YNi4In (F-43m, No. 216), (1 0 0) slab by RPBE (remark: on (100), next to Ni and Y) -> DFT-RPBE energy of side-by-side NH3 dissociation products -0.92 eV